First-principles data

Formula  Symmetry  System  Functional  Remark  Result
LiPd₇  #225  neutral point defect V_Pd (next to 2 Li and 10 Pd), 32-site supercell  DFT-PBEsol  doubtful  density of electronic states g(E) within roughly 0.4 eV on either side of the Fermi level 1.134 states/eV per atom
Si₂CGe  #156  point defect B_C (site 2 of 2), B doping level: 25%  WC  -  density of electronic states g(E) within roughly 0.4 eV on either side of the Fermi level 0.147 states/eV per atom
AgAl  P3m1  neutral Ag vacancy (site 1 of 4), 32-atom cell  DFT-PBEsol  -  density of electronic states g(E) within roughly 0.4 eV on either side of the Fermi level 0.343 states/eV per atom
Th₈Cd₃Cu  #89  -  DFT-PBEsol  -  density of electronic states g(E) within roughly 0.4 eV on either side of the Fermi level 1.186 states/eV per atom; G_Hill 28.63 GPa; E_Hill 76.24 GPa; highest zone-center phonon frequency of the computed cell 191.8 cm^-1; enthalpy of mixing ΔH_mix from the I4/mcm end members Th₂Cu and Th₂Cd 17.12 meV per atom; Poisson's ratio (Voigt–Reuss–Hill average) 0.332
C15 ZrV2  Fd-3m  neutral Zr-on-V antisite, 24-atom cell  DFT (r2SCAN)  -  density of electronic states g(E) within roughly 0.4 eV on either side of the Fermi level 1.714 states/eV per atom
Pt₈In₂As  #123  point defect Ag_Pt (site 3 of 3), Ag doping level: 12.5%  DFT (r2SCAN)  -  density of electronic states g(E) within roughly 0.4 eV on either side of the Fermi level 0.275 states/eV per atom
NbMo₃N₄  #187  neutral point defect V_N (next to 6 Mo), 32-site supercell  DFT-PBEsol  -  density of electronic states g(E) within roughly 0.4 eV on either side of the Fermi level 0.355 states/eV per atom
Mo6GaAs  Pm-3  Sn substituting for As, 1 in 4  DFT-PBE  -  density of electronic states g(E) within roughly 0.4 eV on either side of the Fermi level 0.526 states/eV per atom
In4Sb3N  P-43m  -  TPSS  -  density of electronic states g(E) within roughly 0.4 eV on either side of the Fermi level 0.410 states/eV per atom
Ga4Sb3P  P-43m  Te substituting for Sb, 16.7% Te  DFT (LDA)  doubtful  density of electronic states g(E) within roughly 0.4 eV on either side of the Fermi level 0.198 states/eV per atom
Nb2SSe3  -  sheet  DFT-PBEsol  doubtful  density of electronic states g(E) within roughly 0.4 eV on either side of the Fermi level 0.669 states/eV per atom
alpha-Zr  P63/mmc  -  BLYP  -  density of electronic states g(E) within roughly 0.4 eV on either side of the Fermi level 1.255 states/eV per atom
Ge₂InSbTe₅  #156  -  DFT-PBE  -  density of electronic states g(E) within roughly 0.4 eV on either side of the Fermi level 0.315 states/eV per atom
PbSi5Ge4C2  Cm  -  DFT (LDA)  -  density of electronic states g(E) within roughly 0.4 eV on either side of the Fermi level 0.123 states/eV per atom
V₄Co₂Ni₂Si₃Ge  #42  -  DFT-PBE  doubtful  density of electronic states g(E) within roughly 0.4 eV on either side of the Fermi level 0.714 states/eV per atom; spin polarisation near the Fermi level 48.42 %
TiPtS4  P-3m1  neutral Pt vacancy, 24-atom cell  SCAN  -  density of electronic states g(E) within roughly 0.4 eV on either side of the Fermi level 0.346 states/eV per atom